As measured, Mg3P2O8 (farringtonite, P21/c) has a density of 2.76 g/cm³ (calculated from X-ray cell). According to r²SCAN, Mg3P2O8 (Cmce) has a ρ of 3.439 g/cc, an average distance from each atom to its closest neighbor of 1.650 angstrom, a cell length a of 5.884 angstrom, a unit-cell parameter b of 10.90 angstrom, a c-axis length of 7.913 angstrom and an average P-site bond length (4 nearest neighbors) of 1.549 angstrom.
At the HSE level, PbMgSSe (R3m) (R3m ordered phase, 50% dissimilar pairs) shows a ρ of 6.103 g/cc and an average distance from each atom to its closest neighbor of 2.776 angstrom.
At the HSE06+D3 level, W2HfS5Te (Cm) shows a ρ of 7.350 g/cc, an average distance from each atom to its closest neighbor of 2.445 angstrom, a cell length a of 16.14 angstrom, a unit-cell parameter b of 3.308 angstrom, a c-axis length of 7.690 angstrom and an angle between the a and c axes of the conventional cell of 113.3 °.
According to r²SCAN, CdCu7O8 (P3m1) has a ρ of 6.062 g/cc, an average distance from each atom to its closest neighbor of 1.937 angstrom, a cell length a of 3.163 angstrom, a c-axis length of 21.66 angstrom and an average Cu-site bond length (4 nearest neighbors) of 1.946 angstrom.
At the r²SCAN level, Sc2TiN3 (P-3m1) shows a ρ of 4.648 g/cc, an average distance from each atom to its closest neighbor of 2.186 angstrom, a cell length a of 3.111 angstrom, a c-axis length of 7.667 angstrom and an average Ti-site bond length (6 nearest neighbors) of 2.153 angstrom.
At the HSE level, Na3VTe4 (P-43m) shows a ρ of 2.411 g/cc, an average distance from each atom to its closest neighbor of 2.728 angstrom, a cell length a of 7.572 angstrom and an average Na-site bond length (4 nearest neighbors) of 3.107 angstrom.
According to GGA-PBEsol, Mg3Pb3Cu4In4 (Cm) (Cm order with 38% unlike pairs) has a ρ of 7.995 g/cc, an average distance from each atom to its closest neighbor of 2.840 angstrom, a cell length a of 6.452 angstrom, a unit-cell parameter b of 6.266 angstrom, a c-axis length of 14.60 angstrom and an angle between the a and c axes of the conventional cell of 97.59 °.
According to GGA-PBEsol, SmAg2Zn (R-3m) has a ρ of 8.339 g/cc, an average distance from each atom to its closest neighbor of 2.774 angstrom, a cell length a of 4.523 angstrom, a c-axis length of 14.55 angstrom and a shortest interatomic distance involving Ag of 2.684 angstrom.
At the r²SCAN level, PdCu4Ni2 (P-1) shows a ρ of 9.725 g/cc, an average distance from each atom to its closest neighbor of 2.493 angstrom, a cell length a of 4.400 angstrom, a unit-cell parameter b of 4.404 angstrom, a c-axis length of 4.417 angstrom and an average Pd-site bond length (12 nearest neighbors) of 2.565 angstrom.
According to r²SCAN, ZrW2HfC4 (C2/m) has a ρ of 12.50 g/cc, an average distance from each atom to its closest neighbor of 2.218 angstrom, a cell length a of 10.57 angstrom, a unit-cell parameter b of 3.176 angstrom, a c-axis length of 5.507 angstrom and an angle between the a and c axes of the conventional cell of 100.0 °.
According to GGA-PBEsol, Tl2PuCl6 (P-3m1) has a ρ of 5.602 g/cc, an average distance from each atom to its closest neighbor of 2.717 angstrom, a cell length a of 7.163 angstrom, a c-axis length of 5.773 angstrom and an average Tl-site bond length (12 nearest neighbors) of 3.551 angstrom.
At the HSE06+D3 level, Li4H16Sb3PC4O12 (P1) shows a ρ of 2.550 g/cc, an average distance from each atom to its closest neighbor of 1.336 angstrom, a cell length a of 4.749 angstrom, a unit-cell parameter b of 9.520 angstrom, a c-axis length of 9.866 angstrom and an average Sb-site bond length (4 nearest neighbors) of 1.934 angstrom.
At the r²SCAN level, ZrTi5Sn2O (Cm) shows a ρ of 6.431 g/cc, an average distance from each atom to its closest neighbor of 2.306 angstrom, a cell length a of 10.60 angstrom, a unit-cell parameter b of 5.895 angstrom, a c-axis length of 4.824 angstrom and an angle between the a and c axes of the conventional cell of 90.13 °.
At the r²SCAN level, Ag8Ga (I4/mmm) shows a ρ of 10.05 g/cc, an average distance from each atom to its closest neighbor of 2.850 angstrom, a cell length a of 8.612 angstrom, a c-axis length of 4.157 angstrom and an average Ga-site bond length (12 nearest neighbors) of 2.880 angstrom.
According to HSE, Ba3CaS4 (Pm-3m) has a ρ of 3.908 g/cc and an average distance from each atom to its closest neighbor of 3.135 angstrom.
At the r²SCAN level, Sc2V2SiGe (I4mm) shows a ρ of 4.809 g/cc, an average distance from each atom to its closest neighbor of 2.635 angstrom, a cell length a of 3.740 angstrom, a c-axis length of 14.45 angstrom and a mean distance between the Sc site and its first-shell neighbors of 2.991 angstrom.
At the GGA-PBEsol level, FeCo3Si2 (Cm) (Cm ordered phase, 38% dissimilar pairs) shows a ρ of 7.634 g/cc, an average distance from each atom to its closest neighbor of 2.317 angstrom, a cell length a of 11.54 angstrom, a unit-cell parameter b of 3.790 angstrom, a c-axis length of 6.879 angstrom and an angle between the a and c axes of the conventional cell of 123.3 °.
At the r²SCAN+D3(BJ) level, C16H16N2Se4 (P-1) shows a ρ of 2.166 g/cc, an average distance from each atom to its closest neighbor of 1.216 angstrom, a cell length a of 6.188 angstrom, a unit-cell parameter b of 7.719 angstrom, a c-axis length of 9.298 angstrom and a mean distance between the Se site and its first-shell neighbors of 1.875 angstrom.
At the r²SCAN level, Sc2Te (P6_3mc) shows a ρ of 4.539 g/cc, an average distance from each atom to its closest neighbor of 2.908 angstrom, a cell length a of 3.817 angstrom, a c-axis length of 12.61 angstrom and an average Te-site bond length (6 nearest neighbors) of 2.910 angstrom.
According to GGA-PBEsol, Y3TiN (Pm-3m) has a ρ of 5.005 g/cc and a cell length a of 4.777 angstrom.
According to r²SCAN, Sr2CoO3H (Immm) has a ρ of 5.530 g/cc, an average distance from each atom to its closest neighbor of 2.052 angstrom, a cell length a of 3.515 angstrom, a unit-cell parameter b of 3.841 angstrom, a c-axis length of 12.60 angstrom and an average Co-site bond length (6 nearest neighbors) of 1.875 angstrom.
When TaSe2 (2H, P63/mmc) is measured, the density is 8.669 g/cm³. At the rVV10 level, TaSe2 (tantalum diselenide) (R-3m) shows a ρ of 8.166 g/cc, an average distance from each atom to its closest neighbor of 2.633 angstrom, a cell length a of 3.527 angstrom, a c-axis length of 38.38 angstrom and an average Se-site bond length (3 nearest neighbors) of 2.633 angstrom.
At the GGA-PBEsol level, CrRePt6 (P4/mmm) shows a ρ of 19.83 g/cc, an average distance from each atom to its closest neighbor of 2.739 angstrom, a cell length a of 3.887 angstrom, a c-axis length of 7.807 angstrom and an average Re-site bond length (12 nearest neighbors) of 2.740 angstrom.
Experimentally, GeO2 (rutile, P42/mnm) has a density of 6.277 g/cm³. According to HSE, GeO2 (I41/amd) has a ρ of 5.618 g/cc, an average distance from each atom to its closest neighbor of 1.867 angstrom, a cell length a of 3.698 angstrom, a c-axis length of 9.044 angstrom and a shortest interatomic distance involving Ge of 1.867 angstrom.
According to GGA-PBEsol, CoAgNi5 (R3m) has a ρ of 9.613 g/cc, an average distance from each atom to its closest neighbor of 2.451 angstrom, a cell length a of 2.528 angstrom, a c-axis length of 43.09 angstrom and an average Ni-site bond length (12 nearest neighbors) of 2.513 angstrom.
At the r²SCAN+D3(BJ) level, CuZrF6 (copper(II) hexafluorozirconate) (I4/m) shows a ρ of 3.596 g/cc, an average distance from each atom to its closest neighbor of 1.948 angstrom, a cell length a of 5.462 angstrom, a c-axis length of 8.322 angstrom and a shortest interatomic distance involving Cu of 1.925 angstrom.
At the r²SCAN level, PdAu5Ni4 (Cmmm) shows a ρ of 15.17 g/cc, an average distance from each atom to its closest neighbor of 2.641 angstrom, a cell length a of 3.957 angstrom, a c-axis length of 3.959 angstrom and an average Ni-site bond length (12 nearest neighbors) of 2.697 angstrom.
At the r²SCAN level, Zr2CoSi3 (P6_3/mmc) shows a ρ of 6.241 g/cc, an average distance from each atom to its closest neighbor of 2.568 angstrom, a cell length a of 5.081 angstrom, a c-axis length of 7.750 angstrom and an average Co-site bond length (6 nearest neighbors) of 2.427 angstrom.
At the GGA-PBEsol level, MgCoIrSn (F-43m) (-1.5% (110) biaxial strain) shows a ρ of 11.26 g/cc, an average distance from each atom to its closest neighbor of 2.634 angstrom, a shortest Ir–neighbor distance in the first coordination shell of 2.640 angstrom, a maximum distance from Ir to its first-shell neighbors of 2.686 angstrom and an out-of-plane strain ε_⊥ for the (110) orientation of 1.263 %.
According to r²SCAN, Ni2W2Si3Ge (P4mm) has a ρ of 10.28 g/cc, an average distance from each atom to its closest neighbor of 2.529 angstrom, a cell length a of 3.042 angstrom, a c-axis length of 11.20 angstrom and an average W-site bond length (14 nearest neighbors) of 2.782 angstrom.
At the r²SCAN level, Ti2V2C3 (R3m) shows a ρ of 5.210 g/cc, an average distance from each atom to its closest neighbor of 2.052 angstrom, a cell length a of 3.009 angstrom, a c-axis length of 28.48 angstrom and a mean distance between the Ti site and its first-shell neighbors of 2.145 angstrom.
According to r²SCAN, CaYCu2Ga4 (Amm2) has a ρ of 6.252 g/cc, an average distance from each atom to its closest neighbor of 2.656 angstrom, a cell length a of 6.582 angstrom, a unit-cell parameter b of 4.279 angstrom, a c-axis length of 10.09 angstrom and an average Cu-site bond length (9 nearest neighbors) of 2.725 angstrom.